First-principles data

When oxygen interstitial defect in amorphous In-Ga-Zn oxide of metal composition In:Ga:Zn = 1:3:2 (at a site where it rests at charge 0 as a peroxide ion, with O bonded to Ga at 1.88 Å, Zn at 2.08 Å, and O bonded to Ga at 1.84 Å) is calculated with HSE06 (relaxed in HSE06) (remark: a learned potential made the glass; not checked against measurements, and a related check on crystals missed; one site in one model), the effective correlation energy U is -0.44 eV.

We ran r2SCAN on interstitial hydrogen near the interface between amorphous Al2O3 and the underlying amorphous In3GaZn2O8 (3.2 Å from interface 1 in a-Al2O3, bonded to 1 O for q = +1 and to 3 Al for q = -1) (remark: one site in one model; the same calculation in HSE06 missed its lab check) and found that its effective correlation energy U (charge 0) is -2.82 eV.

We ran r2SCAN on O-vacancy defect near the interface of an amorphous SiO2 film on amorphous InGaZnO4 (model #2) (d = 0.5 Å from interface 1 into a-InGaZnO4, first shell 1 In / 1 Si / 1 Zn) (remark: one site in one model; includes a wider rearrangement of the stack; not converged with the cell's size; a lower structure may be missing; the same calculation in HSE06 missed its lab check) and found that its effective correlation energy U (charge +1) is -0.48 eV.

We ran DD-PBE0 on O interstitial in amorphous In-Zn-O (In:Zn = 1:1) (site forming a peroxide O–O dimer in charge state 0, first O bound to In (2.16 Å) and In (2.16 Å), second to Zn (2.01 Å) and In (2.23 Å)) (remark: a learned potential made the glass; not checked against measurements, and a related check on crystals missed; a single hole may be bound too weakly; one site in one model) and found that its effective correlation energy U is -1.29 eV.

When O interstitial in amorphous In-Zn-O (In:Zn = 1:3) (at a site where it rests at charge 0 as a peroxide ion, with O bonded to Zn at 2.07 Å, In at 2.28 Å, In at 2.41 Å, and O bonded to Zn at 2.05 Å, Zn at 2.10 Å, In at 2.22 Å) is calculated with HSE06 (remark: a learned potential made the glass; not checked against measurements, and a related check on crystals missed; a single hole may be bound too weakly; one site in one model; includes a lasting rearrangement of the glass), the effective correlation energy U is -0.20 eV.

When interstitial H near the interface of HfO2 on In-terminated InP(001) (0.1 Å into the amorphous HfO2 from interface 2, the lower cation-terminated (001) face of InP against HfO2, bonded to 1 O at charge +1, bonded to 1 O at charge -1) is calculated with r2SCAN (remark: one site in one model; includes a wider rearrangement of the stack; the H stays a proton, with its electrons on the stack's own atoms; the same calculation in HSE06 missed its lab check), the effective correlation energy U (charge 0) is -0.68 eV.

We ran TASK on interstitial hydrogen near the interface between amorphous HfO2 and the underlying amorphous SiO2 (2.3 Å from interface 2 in a-SiO2, bonded to 1 O for q = +1 and to 1 Si for q = -1) (remark: one site in one model; includes a wider rearrangement of the stack; the H stays a proton, with its electrons on the stack's own atoms; not converged with the cell's size; its depth differs with its charge; the same calculation in HSE06 missed its lab check) and found that its effective correlation energy U (charge 0) is -3.89 eV.

We ran HSE06 (relaxed in HSE06) on N_O in amorphous Ga-Zn oxide (Ga:Zn = 5:1) (3-fold O site, pre-defect bonds to Ga of 1.84/1.92/1.96 Å) (remark: a learned potential made the glass; not checked against measurements, and a related check on crystals missed; one site in one model) and found that its effective correlation energy U is 0.55 eV.

We ran r2SCAN on the N_O defect in amorphous InGaZnO4 with a low mass density of 4.75 g cm⁻³ (threefold O site in the pristine host, with Ga at 1.82 Å and In at 2.15 and 2.16 Å) (remark: a learned potential made the glass; not checked against measurements, and a related check on crystals missed; a single hole may be bound too weakly; one site in one model; the holes would rather be in the valence band) and found that its effective correlation energy U is 1.11 eV.

When an O vacancy near the interface of SiO2 on the polar faces of 4H-SiC (5.0 Å into the amorphous SiO2 from interface 1, the Si face, (0001), of 4H-SiC against SiO2, at a site bonded to 2 Si) is calculated with TASK (remark: one site in one model; the same calculation in HSE06 missed its lab check), the effective correlation energy U (charge +1) is -0.45 eV.

When a defect of charge +2 consisting of holes self-trapped as a peroxide in an amorphous oxide of indium, gallium and zinc in the atomic ratio 2:1:1 (on atoms within a few Å of an O site at the VBM, initial bond lengths O–Zn 1.92, 1.98, 2.09 Å and O–In 2.13 Å) is calculated with HSE06 (remark: a learned potential made the glass; not checked against measurements, and a related check on crystals missed; a single hole may be bound too weakly; one site in one model), the effective correlation energy U is -0.66 eV.

We ran HISS on a peroxo defect of charge +2 arising from hole self-trapping in noncrystalline In-Ga oxide (In:Ga molar ratio 2:1) (in the few-Å vicinity of a VBM O atom, initially threefold coordinated (Ga 1.82 Å, In 2.11 Å, In 2.25 Å)) (remark: a learned potential made the glass; not checked against measurements, and a related check on crystals missed; a single hole may be bound too weakly; one site in one model) and found that its effective correlation energy U is -0.72 eV.

We ran r2SCAN on one N atom replacing one O atom in amorphous In-Ga-Zn oxide (In:Ga:Zn atomic ratio 2:2:1) (O site with Ga–O = 1.83 Å, Zn–O = 1.99 Å and In–O = 2.18 Å before defect formation) (remark: a learned potential made the glass; not checked against measurements, and a related check on crystals missed; a single hole may be bound too weakly; one site in one model) and found that its effective correlation energy U is 0.40 eV.

When a defect of charge +2 consisting of holes self-trapped as a peroxide in an amorphous oxide of indium, gallium and zinc in the atomic ratio 1:4:1 (on atoms at most a few Å from an O site at the VB maximum, starting bond distances to Ga/Ga/In = 1.82/1.91/2.10 Å) is calculated with DD-PBE0 (remark: a learned potential made the glass; not checked against measurements, and a related check on crystals missed; a single hole may be bound too weakly; one site in one model; includes a lasting rearrangement of the glass), the effective correlation energy U is -1.07 eV.

When interstitial hydrogen near the interface between amorphous HfO2 and the underlying amorphous InGa3Zn2O8 (host a-InGa3Zn2O8, depth from interface 1: 0.2 Å, bonded neighbors: 1 O at q = +1, 1 Hf and 1 Zn at q = -1) is calculated with TASK (remark: one site in one model; the same calculation in HSE06 missed its lab check), the effective correlation energy U (charge 0) is -3.77 eV.

We ran TASK on a near-interface Ge dangling bond backed by three Ge, HfO2 on Ge(001) (depth 0.4 Å in the Ge, upper (001) face against HfO2, interface 1) (remark: one site in one model; a nearby site is lower; a lower state of another sort isn't counted; the same calculation in HSE06 failed its lab check on Si and SiC) and found that its effective correlation energy U (charge 0) is 0.42 eV.